DFT results

asymmetric 90° grain boundary (0 0 -1)/(2 -1 0) in D022 Al3Ti by DFT-PBEsol (remark: not checked against measurements) -> grain boundary energy 1.42 J/m²
S substituting for Al at the coincidence interface of Al3Sc(111) with Si-terminated 3C-SiC(111), one solute atom per 1.16 nm², matched at 4:13 surface cells, rotated by 13.9°, SiC strained by 4.1% and 4.1% by DFT-r2SCAN (remark: not checked against measurements; an idealized interface, with no sites tried inside the SiC) -> segregation energy from a substitutional site in bulk Al3Sc (negative if bound) (most stable site) -1.84 eV
gas-phase dissociative ionization e⁻ + Co(NMe2) → Co + NMe2⁺ + 2 e⁻ by B2GP-PLYP-D3(BJ)//ωB97X-D3(BJ) (remark: not checked against measurements; a ground state's spin is unsure; the ion is taken intact, though it has a lower isomer) -> thermochemical threshold energy at 0 K 10.65 eV
amorphous In-Ga-Zn-O (In:Ga:Zn = 5:1:6), O atom (bonded to 2 In and 2 Zn; 3.26 Å from the defect) at an O vacancy holding two H (charge 0; as two H on metals; the missing O was bonded to 2 In and 1 Ga; nearest metals Ga at 1.8 Å, In at 2.1 Å, Zn at 3.0 Å, In at 3.2 Å and Zn at 3.4 Å) by DFT-r2SCAN (remark: such values missed their lab check; a learned potential made the glass; includes a lasting rearrangement of the glass) -> quadrupole coupling C_Q of ¹⁷O 4.83 MHz, field-gradient asymmetry η 0.36
interstitial H atom in the vicinity of the a-HfO2/a-InGaZn4O7 interface, site in a-HfO2 at 1.8 Å from interface no. 1, bound to 1 O in the +1 state and to 1 Ga plus 1 Zn in the -1 state by HISS (remark: one site in one model; shallow levels aren't counted) -> stable charge across the gap of amorphous InGaZn4O7 1 e
Mo(110) with its terrace covered by 0.9 Br per nm², etch step *MoBr2 + *Br → MoBr3(g) (the Mo is an adatom, and takes Br from the terrace), 1.12 nm² supercell by r²SCAN+rVV10 (remark: other bonds change too; the open-shell product is less sure) -> zero-point correction to the reaction energy (to the separated products) -0.03 eV
m-hafnia, gold-for-hafnium substitution (AuHf) by r²SCAN with HSE06 band edges -> highest stable charge 1 e, lowest stable charge -3 e
interstitial O at the asymmetric 52.2° grain boundary (3 -4 0)/(2 -11 10) (Σ75) in fcc Cu, site ranked 87 of 96 from the most stable by a learned potential, 1.04 solute atoms per nm² by r²SCAN + Landauer transport (remark: this method missed its lab check on pure metals' clean boundaries) -> specific resistance added to the clean boundary's 0.112 fΩ m², specific resistance 0.308 fΩ m², mean electron reflection probability 26.5 %, Landauer conductance per area 0.8589 ×10¹⁵ S/m²
amorphous Al2O3 with 7.2 OH per nm², MoCl5 adsorbed on a full inhibitor layer of benzenethiol (bound by PhSH + OH* → C6H5S* + H2O; 2.7 per nm²), 1.11 nm² cell, gas at 10 Pa by transition-state theory on r²SCAN+rVV10 (remark: not checked against measurements; one patch of a glass that a learned potential made; the slab has a lower form; with estimated vibrations) -> log10 of the equilibrium fractional coverage by the intact molecule, ignoring reactions (400 °C) -3.5
the reaction WH2Cp2* → WHCp2* + H* on W(110) by r²SCAN+rVV10//rev-vdW-DF2 (remark: this method puts whole depositions too far uphill) -> reaction energy (each species adsorbed separately) -0.29 eV
SiH2CH3* → SiHCH3* + H* on the Sc/Si-terminated ScSi(010) surface (lattice constants c < a < b) by rev-vdW-DF2 (remark: the program warned about an electronic state) -> Si-H distance in the transition state (breaking bond) 2.17 Å, magnitude of the transition state's imaginary frequency (rigid slab) 211 cm-1, net Bader charge on the adsorbate in the transition state -1.11 e, zero-point correction to the forward barrier -0.10 eV
Si0.5Ge0.5(100)-(2×1), with one H on each dimer atom, band of the Ge-H stretch of GeH bonded to two Ge and Si (one mode per cell) at the reacting site before the step Si-H* + Hf(NMe2)4 → Si-Hf(NMe2)3* + HNMe2, 1.2 nm² cell by rev-vdW-DF2 (remark: one random arrangement of the alloy) -> harmonic wavenumber 1969 cm-1
interstitial nitrogen at the commensurate Ti(0001)/RuAl(110) interface, solute coverage 1 atom per 1.26 nm², 10:18 coincidence cell, 5.3° rotation, Ti strained -2.2% and -4.2% by RPBE (remark: the same calculation in r2SCAN missed its lab check; an idealized interface, with no sites tried inside the Ti; the conductor would break within itself first) -> Rice-Wang change in the work of separation per solute atom (negative if embrittling) (solute on the RuAl fracture surface) 0.73 eV
interstitial H near the Si3N4/Al0.25Ga0.75N interfaces on both polar faces, 1.7 Å into the amorphous Si3N4 from interface 1, the metal face, (0001), of Al0.25Ga0.75N against Si3N4, bonded to 1 N at charge +1, bonded to 1 Ga at charge -1, Fermi level at the VBM of Al0.25Ga0.75N, against H2 molecules by DFT-r2SCAN (remark: one site in one model; the defect moves or rebonds away from this site; not checked against measurements) -> formation energy (charge +1) -2.16 eV
silicon-I, hydrogen at an interstitial site paired with carbon at an interstitial site (H_{i}–C_{i}), charge 0, spin 1/2, about C1 symmetry, nucleus: Si with 4 Si at 2.33 to 2.36 Å, 3.69 Å from the atom with the most spin by DFT-HSE06 (remark: the isotropic part lacks core polarization) -> isotropic ²⁹Si hyperfine coupling a -26.8 MHz, axial ²⁹Si hyperfine coupling b (A∥ = a + 2b) -3.13 MHz
rutile titania [P42/mnm], copper-for-titanium substitution (CuTi), charge 0, spin 3/2, about C1 symmetry, nucleus: O with 3 Ti at 1.91 to 2.00 Å, 3.54 Å from the atom with the most spin, mean of 2 alike by DFT-HSE06 (remark: a lower, rearranged state exists) -> net p spin on the atom (in its PAW sphere) 0.025 electrons
amorphous In-Ga oxide (In:Ga = 3:1), In atom (bonded to 5 O; 3.51 Å from the defect) at interstitial H (charge +1; as a hydroxyl; nearest metals In at 2.6 Å, In at 2.7 Å, In at 2.8 Å, Ga at 2.9 Å and In at 3.5 Å) by DFT-r2SCAN (remark: not checked against measurements; a learned potential made the glass; without the cell's charged background, about 0.2 eV higher per unit of positive charge; with the core hole its sign may differ) -> initial-state In 1s binding-energy shift (relative to its element's mean in the defect-free film) -0.15 eV, initial-state In 1s binding-energy shift (relative to the same atom without the defect) 0.07 eV
gas-phase reaction MoF5I → MoF5 + I by CCSD(T)//PBE0-D3(BJ) -> bond dissociation enthalpy at 298 K 55.7 kJ/mol
beta-Ga2O3 [C2/m], interstitial H, charge +1, Cs symmetry, local vibrational mode: the 2nd highest of 3, a bend or wag of H across its bond to O by DFT-r2SCAN -> isotope shift of the harmonic wavenumber (D in place of the defect's H) -386.3 cm-1, harmonic H/D wavenumber ratio (D in place of the defect's H) 1.383, isotope shift of the harmonic wavenumber (¹⁸O in place of ¹⁶O at an O 1.06 Å from the defect's H) -1.9 cm-1
gas-phase ion-pair formation e⁻ + Ru(dmbd)(CO)2 → Ru(dmbd)(CO)⁻ + CO⁺ + e⁻, dmbd: 2,3-dimethylbutadiene by B2GP-PLYP-D3(BJ)//ωB97X-D3(BJ) (remark: not checked against measurements) -> thermochemical threshold energy at 0 K 15.28 eV
indium zinc oxide (amorphous, 1 In per 1 Zn), O atom (neighbours Zn at 1.93 Å (which has 4 O), Zn at 1.99 Å (4 O), In at 2.10 Å (6 O), In at 2.24 Å (6 O)), quenched structure 4, no defects by HSE06 ΔSCF on r²SCAN geometries (remark: not checked against measurements; a learned potential made the glass) -> core-level O 1s binding-energy shift (relative to its element's mean in the defect-free film) 0.49 eV
H3PO4-promoted Si–N hydrolysis of the silicon nitride model cluster Si(NHSiH3)2F-NHSiH3 in water, 3 additional explicit water molecules, 1 M etchant, associative mechanism by ωB97M-V/C-PCM//B3LYP-D4 (remark: this method missed its lab check; the vibrations don't confirm a saddle) -> Gibbs energy of the first transition state relative to the separated reactants (Si-O forms, 25 °C) 47.0 kJ/mol
amorphous SiO2 with 4.1 OH per nm², tricarbonyl(1,3-cyclohexadiene)ruthenium adsorbed on a full inhibitor layer of (dimethylamino)trimethylsilane (bound by SiMe3(NMe2) + H* → SiC3H9* + C2H7N; 2.8 per nm²), less one molecule per cell,, 1.45 nm² cell by HSE06-D3(BJ)//r²SCAN+rVV10 (remark: not checked against measurements; one patch of a glass that a learned potential made; the slab has a lower form) -> molecular adsorption energy (negative if bound) -0.73 eV
gas-phase reaction NbF5(PMe3) → NbF5 + PMe3 by r²SCAN-D4//PBE0-D3(BJ) (remark: not checked against measurements) -> bond dissociation enthalpy at 298 K 108.8 kJ/mol
gaseous Mo(O)MeCl⁺, doublet, cation of: chloro(methyl)oxomolybdenum by ωB97X-D3(BJ) -> Hirshfeld charge on the Mo atom 1.05 e, Hirshfeld charge on the O atom -0.17 e, Hirshfeld charge on the methyl ligand 0.11 e, Hirshfeld charge on the Cl atom 0.00 e, Hirshfeld spin population on the Mo atom 0.94, Hirshfeld spin population on the O atom -0.03
Mn at the Mo(110)/Si-terminated 3C-SiC(111) coincidence interface, A = 0.84 nm² per solute, coincidence lattice of 6:5 surface meshes, azimuthal rotation 19.5°, SiC strained by 2.3% and 0.2% by DFT-PBEsol (remark: not checked against measurements; an idealized interface, with no sites tried inside the SiC) -> segregation energy from a substitutional site in bulk Mo (negative if bound) (most stable site) -0.25 eV
gallium zinc oxide (amorphous, 1 Ga per 1 Zn), O atom (bonded to 2 Ga and 2 Zn; 3.61 Å from the defect) at an O vacancy (charge +2; the missing O was bonded to 2 Ga and 2 Zn; nearest metals Ga at 2.5 Å, Zn at 2.6 Å, Zn at 3.0 Å, Ga at 3.1 Å and Zn at 3.1 Å) by HSE06 on r²SCAN geometries (remark: such values missed their lab check; a learned potential made the glass) -> quadrupole coupling C_Q of ¹⁷O -3.40 MHz
the Σ9 (552)/(-1-12)[1-10] asymmetric tilt grain boundary in bcc Nb by DFT-PBEsol (remark: the same calculation in r2SCAN missed its lab check) -> grain boundary energy 1.296 J/m²
single gas-phase pair of neutral N and Sn atoms, pair energy minus the sum of the isolated-atom energies, lowest state found by scalar-relativistic Hartree-Fock (remark: not checked against measurements) -> interaction energy (1.6 Å apart) 2.562 eV, interaction energy (1.8 Å apart) 0.542 eV
a shorted capacitor of wurtzite Al0.75Sc0.25N (0001) between Zr-ended ZrB2(0001) electrodes, 8 cation planes thick, ordered alloy with zigzag chains of the rarer cation, AlB2-type ZrB2 strained to fit the film, abrupt single-domain model, at the interface that the polarization points toward by r²SCAN+rVV10 (remark: not checked against measurements) -> areal density of contacts from the film's N to the electrode's Zr 2.8 per nm², shortest length of contacts from the film's N to the electrode's Zr 2.84 Å, mean length of contacts from the film's N to the electrode's Zr 2.84 Å, areal density of contacts from the film's Al to the electrode's Zr 25.1 per nm², shortest length of contacts from the film's Al to the electrode's Zr 3.03 Å, mean length of contacts from the film's Al to the electrode's Zr 3.06 Å
gas-phase reaction AlH2(MeCp) → AlH3 + cyclo[C(CH2)CHCHCHCH] by ωB97M-V//PBE0-D3(BJ) (remark: this method missed its lab check) -> reaction enthalpy at 298 K 209.8 kJ/mol
gaseous (hexafluoroacetylacetonato)(vinyltrimethylsilane)copper (Cu(hfac)(vtms)), Si atom (bonded to 4 C), isolated gas-phase molecule by r²SCAN on r²SCAN+rVV10 geometries -> Bader charge of Si (ground state) 2.79 e, Bader charge of Si (with the core hole, counting its charge) 1.85 e